Computed values

Q: What does optB88-vdW//rev-vdW-DF2 give for Ru(cyclo[CCHCHCHCHCH])(chd) adsorbed on Ru(0001) precovered with 1.3 C6H6 per nm² (1.59 nm² cell, chd: 1,3-cyclohexadiene) (remark: the same calculation in rev-vdW-DF2 missed its lab check on clean surfaces)?
A: The formation energy (against Ru(s), CH4(g) and H2(g)) is 10.77 eV and the change in adsorption energy from the clean surface (positive if weaker) is 0.56 eV.

Task: estimate the r²SCAN result for bulk diffusion of Pd in fcc Au (remark: this method missed its lab check).
Answer: energy of the substitutional Pd above the most stable state of Pd there 0.00 eV and energy of the pair of substitutional Pd and a vacancy on Au sites above the most stable state of Pd there 0.44 eV

Q: What does ωB97M-V//r²SCAN+rVV10 give for the reaction O-H* + AlMe2(OiPr) → O-AlMe(OiPr)* + CH4 (AlMe2(OiPr) = isopropoxodimethylaluminium) at a full inhibitor layer of aniline (bound by aniline + OH* → C6H6N* + H2O; 4.5 per nm²), less one molecule per cell, on a-Al2O3 slab with 7.2 surface OH per nm² (cell footprint 1.11 nm²) (remark: not checked against measurements; one patch of a glass that a learned potential made; other bonds change too; the slab has a lower form)?
A: The reaction energy (from the separated reactants to the adsorbed products) is -1.59 eV and the reaction energy (from the separated reactants to the separated products) is -2.74 eV.

Task: estimate the r²SCAN+rVV10 result for a single Li atom on unsupported pristine monolayer hexagonal BN at 2% equibiaxial tensile strain (remark: not checked against measurements).
Answer: barrier to pass through the sheet from where it lands 5.98 eV

Task: estimate the PBEsol ΔSCF on r²SCAN+rVV10 geometries result for a C atom (in C5H13O2Si; bonded to 2 H, C and Si) of the adsorbed product of the step O-H* + Si(nPr)(OMe)3 → O-Si(nPr)(OMe)2* + MeOH on hydroxylated (-111) surface of monoclinic HfO2 with 2.3 terminal and 2.3 bridging OH groups per nm² (areal coverage of 0.76 per square nanometer) (remark: not checked against measurements; the product may have lower forms).
Answer: core-level C 1s binding-energy shift (relative to C bonded to 2 H, C and Si in gaseous Si(nPr)(OMe)3) -0.99 eV

Task: estimate the PBEsol (partly with r²SCAN force constants) + T-matrix and Boltzmann transport result for Pd incorporated on the C sublattice in 3C-silicon carbide [F-43m, cubic] (defect charge +2, concentration 1e20 cm⁻³, carrier-phonon scattering not included) (remark: the same calculation in r2SCAN missed its lab check on dopants that give free carriers; the defect's scattering is probably a little low; may not be converged in the phonon mesh; from a small supercell, whose images affect the defect strongly).
Answer: reduction of the lattice thermal conductivity at 300 K 61 % and added thermal resistivity at 300 K 3.3 m K/kW

Q: What does r²SCAN on r²SCAN+rVV10 geometries give for a surface Ir atom (bonded to 9 Ir, and to Ta of the adsorbate; 0.1 Å above the adsorbate-free surface's top heavy atom) beside intact adsorbed Ta(NMe2)5 on bare Ir(111) (coverage 0.98 per nm²) (remark: partly dissociated, with a bond stretched by over 18%)?
A: The Bader charge of Ir (ground state) is -0.34 e and the Bader charge of Ir (with the core hole, counting its charge) is -0.47 e.

Q: What does r²SCAN give for an O atom (neighbours Zn at 1.92 Å (which has 3 O), Zn at 1.93 Å (4 O), Zn at 2.01 Å (4 O), In at 2.13 Å (6 O); 2.42 Å from the defect) with the most spin in its sphere at interstitial H (charge 0; as H on metal; nearest metals Zn at 1.6 Å, Zn at 1.7 Å, Zn at 2.8 Å, In at 2.9 Å and Zn at 3.4 Å) in amorphous oxide of In and Zn in the atomic ratio 1:3 (remark: a learned potential made the glass; the structure isn't a minimum in HSE06; this form is never the stable one in HSE06)?
A: The net s spin on the atom (in its PAW sphere) is 0.004 electrons and the net p spin on the atom (in its PAW sphere) is 0.142 electrons.

Task: estimate the ωB97M-V/SMD//B3LYP-D4 with no outer waters result for the displacement of H2O from [Bi(H2O)8]³⁺ by NH2OH to form [Bi(NH2OH)(H2O)7]³⁺ in aqueous solution (ligand, in any protonation state: hydroxylamine) (remark: this method missed its lab check; the method's mean absolute error on like measurements is 8.1 log units).
Answer: log10 of the binding constant at 25 °C 3.2 and standard Gibbs energy of reaction at 25 °C -18.1 kJ/mol

Task: estimate the a mean-field microkinetic model on RPBE//rev-vdW-DF2 (worse than guessing on published processes) result for thermal ALD of RhSi on Si-terminated MnP-type RhSi(011) (axes b < a < c) from Rh(acac)3, then SiH4, then H2 (doses: 10 Pa for 2 s then 100 Pa for 10 s then 100 Pa for 10 s, with 5 s purges, acac: acetylacetonate) (remark: this model missed its lab check; growth from the precursor alone may be false; the model has no sink for the precursor's carbon, so any that stays limits growth; no growth of RhSi; that may be false, as this functional puts deposition too far uphill).
Answer: net Rh growth per cycle (400 °C) 0.00 atoms/nm² and net Si growth per cycle (400 °C) 0.00 atoms/nm²

Q: What does RPBE on rescaled rev-vdW-DF2 geometries give for an adsorbed C atom on NiSi(111) with mixed Ni–Si termination (axes b < a < c, 1.3 C atoms/nm², most stable site) (remark: the same calculation in rev-vdW-DF2 missed its lab check on pure metals)?
A: The adsorption energy (C taken from gaseous CH4 minus 2 H2, negative if exothermic) is 2.21 eV.

Task: estimate the CCSD(T)//ωB97X-D3(BJ) result for gaseous HfF4(NH3) (name: amminetetrafluorohafnium) (remark: not checked against measurements).
Answer: vertical ionization energy 13.27 eV and adiabatic ionization energy (the cation is in loosely held pieces) 10.53 eV

Q: What does ωB97M-V//ωB97X-D3(BJ) give for the gas-phase dissociative electron attachment e⁻ + Ir(acac)(C4H6) → Ir(C4H6) + acac⁻ (acac: acetylacetonato, ligand: butadiene) (remark: not checked against measurements)?
A: The thermochemical threshold energy at 0 K is 2.48 eV.

Q: What does r²SCAN+rVV10 give for Gd-doped polar orthorhombic Hf0.5Zr0.5O2 (Pca2₁) with Gd on 6.25% of cation sites and charge-compensating vacancies on 1.56% of O sites ((001)-oriented film at -1% epitaxial strain, biaxial, one Hf15Zr15Gd2O63 special quasirandom structure, uniform switching through the t-phase) (remark: this method missed its lab check; real films switch at far lower fields)?
A: The intrinsic coercive field from the path's steepest slope (forward) is 10.7 MV/cm and the intrinsic coercive field from the path's steepest slope (backward) is 6.7 MV/cm.

Q: What does ωB97M-V//ωB97X-D3(BJ) give for gaseous WFCl4 (name: tetrachlorofluorotungsten)?
A: The W 5d share of the orbital emptied by vertical ionization is 60 %, the Cl 3p share of the orbital emptied by vertical ionization is 38 % and the root-mean-square radius of the orbital emptied by vertical ionization is 1.8 Å.

Q: What does transition-state theory on optB88-vdW//r²SCAN+rVV10 give for the reaction O-H* + MoOCl4 → O-MoCl4(OH)* on a-SiO2 slab with 4.1 surface OH per nm² (1.45 nm² periodic slab, gas held at 10 Pa) (remark: r2SCAN+rVV10 missed its lab check on sticking probabilities; one patch of a glass that a learned potential made; the product can fall back, so it assumes a further step that takes 1 s; the product is barely a minimum; the slab has a lower form; with estimated vibrations)?
A: The log10 of the net rate per site in s⁻¹, ignoring competing reactions (150 °C) is -10.9, the log10 of the net rate per site in s⁻¹, ignoring competing reactions (250 °C) is -11.5, the log10 of the net rate per site in s⁻¹, ignoring competing reactions (350 °C) is -12.0 and the log10 of the net rate per site in s⁻¹, ignoring competing reactions (450 °C) is -12.3.